Ca2CrReO6 (P21/c) / r²SCAN+U / total magnetic moment per atom 0.10 Bohr magnetons per atom
VO(PO4) (P4/nmm) / r²SCAN+rVV10 / total magnetic moment per atom 0.00 Bohr magnetons per atom
LiMg6NiO8 (P4/mmm, #123) / DFT (r2SCAN) / total magnetic moment per atom 0.00 Bohr magnetons per atom
AuAlSiTe4 (C2, #5) / DFT (r2SCAN) / total magnetic moment per atom 0.00 Bohr magnetons per atom
CuPtF6 (I4/m, #87) / DFT (r2SCAN) / total magnetic moment per atom 0.12 Bohr magnetons per atom
LiFeCl4 (Fdd2, #43) / r²SCAN+U / total magnetic moment per atom 0.00 Bohr magnetons per atom
Li8MgGe (Pmm2, #25) / DFT (PBE) / total magnetic moment per atom 0.00 Bohr magnetons per atom
RbHg2F3 (P4/mmm) / hybrid DFT (HSE06) / total magnetic moment per atom 0.00 Bohr magnetons per atom
NaGeBr3 (Cmcm, #63) / r²SCAN+rVV10 / total magnetic moment per atom 0.00 Bohr magnetons per atom
NaBaInSb2 (I-4m2, #119) / r²SCAN+rVV10 / total magnetic moment per atom 0.00 Bohr magnetons per atom
Cd(OH)2·H2O (Pmn21, #31) / r²SCAN+D3 / total magnetic moment per atom 0.00 Bohr magnetons per atom
Ba3Gd4O9 (R3, #146) / DFT (r2SCAN) / total magnetic moment per atom 0.00 Bohr magnetons per atom
ordered Ga0.5Al0.5Te (Cm, #8) / r²SCAN+D4 / total magnetic moment per atom 0.00 Bohr magnetons per atom
CsMnFeS3 (C2221, #20) / DFT (r2SCAN) / total magnetic moment per atom 0.00 Bohr magnetons per atom
Cs2AgCrCl6 (P-3m1, #164) / r²SCAN+U+rVV10 / total magnetic moment per atom 0.00 Bohr magnetons per atom
PTeO4F (P-1) / r²SCAN+D4 / total magnetic moment per atom 0.00 Bohr magnetons per atom
Cs2Sr8S9 (R-3m, #166) / DFT (r2SCAN) / total magnetic moment per atom 0.00 Bohr magnetons per atom
Os2Pt2H (P-3m1, #164) / r²SCAN+rVV10 / total magnetic moment per atom 0.00 Bohr magnetons per atom
CaU3O10 (P-1) / DFT (r2SCAN) / total magnetic moment per atom 0.00 Bohr magnetons per atom
NaBa2GdS4 (Fmm2, #42) / DFT (r2SCAN) / total magnetic moment per atom 0.00 Bohr magnetons per atom
Y4RhC2O (P63/mmc, #194) / DFT (r2SCAN) / total magnetic moment per atom 0.00 Bohr magnetons per atom
TaW2BP2 (Amm2, #38) / DFT (PBE) / total magnetic moment per atom 0.00 Bohr magnetons per atom
CsKSn2I6 (Cm) / r²SCAN+rVV10 / total magnetic moment per atom 0.00 Bohr magnetons per atom
USbN (P4/nmm) / DFT (r2SCAN) (remark: the magnetic order is undecided) / total magnetic moment per atom 0.00 Bohr magnetons per atom
Mn2F5 (Imma, #74) / r²SCAN+U / total magnetic moment per atom 0.00 Bohr magnetons per atom
La2YBC3 (P4/mmm, #123) / DFT (r2SCAN) / total magnetic moment per atom 0.00 Bohr magnetons per atom
MoReFeB2 (Cmmm, #65) / DFT (PBE) / total magnetic moment per atom 0.00 Bohr magnetons per atom
CsAuBr4 (C2/c) / r²SCAN+rVV10 / total magnetic moment per atom 0.00 Bohr magnetons per atom
LaAuGe (P-6m2, #187) / DFT (r2SCAN) / total magnetic moment per atom 0.00 Bohr magnetons per atom
ordered Cs0.5Li0.5Br (P4/nmm, #129) / r²SCAN+rVV10 / total magnetic moment per atom 0.00 Bohr magnetons per atom
KVBr3 (Imma, #74) / r²SCAN+U+rVV10 / total magnetic moment per atom 0.00 Bohr magnetons per atom
ordered CoI0.75Br2.25 (R32, #155) / DFT (r2SCAN) / total magnetic moment per atom 0.00 Bohr magnetons per atom